First-principles data

We ran strained cells' levels (r2SCAN, without spin-orbit coupling) on In2SiTe [I-42d] (temperature: 600, bands: hse06, carriers: holes, doping: 19) and found that its holes' deformation potential is 1.4 eV.

When Hf2Nb5Te2 (hafnium niobium telluride) [I4/mmm, No. 139] is calculated with r2SCAN+rVV10, the shear modulus is 40 GPa and the Young's modulus is 103 GPa.

When the (101) face of K2CuV2O7 (potassium copper vanadium oxide) [P-421m, No. 113] is calculated with r2SCAN+rVV10 (remark: perhaps lowered by a distortion), the surface energy is 0.53 J/m².

When Ti6Ta5NbN14 (titanium tantalum niobium nitride) [P1, No. 1] is calculated with r2SCAN, for the best-conducting or the mean polarisation (remark: above a zero of ε1 at 0.37 eV that is too damped to count), the energy of the lowest plasmon for the best-conducting or the mean polarisation is 15.52 eV.

We ran HSE06 hybrid DFT on Be3P2 [I-42d] and found that its theoretical least direct gap is 1.39 eV.

We ran r2SCAN meta-GGA on ZnBe3Se4 [P-43m] and found that its lattice thermal conductivity in its best direction at 300 K by the Boltzmann equation in r2SCAN is 28.81 W/(m K).

We ran HSE06 hybrid DFT on chalcopyrite GaInP2 and found that its formation energy is -0.42 eV per atom.

We ran r2SCAN+rVV10 on ScSnSe3 (scandium tin selenide) [R-3, No. 148] and found that its density is 4.86 g/cm³ and its cohesive energy is 4.29 eV/atom.

When Cs3NiO3 (cesium nickel oxide) [P21/c, No. 14] (temperature: 300) is calculated with Boltzmann equation in PET-OMat, on a structure that the potential relaxed and DFT didn't, the mean width of the phonons, as a share of their frequency, at 300 K by the Boltzmann equation in a learned potential is 8.78 %.

When KAuS (potassium gold sulfide) [Ccc2, No. 37] is calculated with HSEsol, the theoretical least direct gap is 3.10 eV, the density is 5.30 g/cm³ and the energy above competing phases is 41 meV/atom.

We ran r2SCAN+rVV10 on Cs3Rh2Cl9 (cesium rhodium chloride) [P63/mmc, No. 194] and found that its shear modulus is 10 GPa and its Young's modulus is 24 GPa.

We ran r2SCANh on Ti3O3F6·H2O [Cmm2, No. 35] and found that its electronic permittivity is 2.83, its lowest optical vibration at Γ is -230 cm⁻¹ and its highest vibration at Γ, with the longitudinal shift is 3924 cm⁻¹.